HSEsol gives the (0001) surface of hexagonal Co4Ni3 in P63/m, #176 (5.9 Å thick layer) a D(E) averaged from about 0.2 eV below to about 0.2 eV above EF of 0.204 states/eV per atom, a spin polarization near EF of 40.36 % and a highest spin magnetic moment among all atomic sites of 2.151 Bohr magnetons.

DFT-HSE06 predicts that the (0001) surface of hexagonal Mg2RuIn in P63/mmc, #194 (12.5 Å thick layer) has a D(E) averaged from about 0.2 eV below to about 0.2 eV above EF of 0.584 states/eV per atom.

DFT-PBEsol gives the (100) surface of tetragonal MgMo2Si2 in P4/mbm, #127 (13.2 Å thick layer) a D(E) averaged from about 0.2 eV below to about 0.2 eV above EF of 0.634 states/eV per atom.

DFT-r2SCAN predicts that the (110) surface of AgCu7 in P4/mmm (9.2 Å film) has a D(E) averaged from about 0.2 eV below to about 0.2 eV above EF of 0.275 states/eV per atom.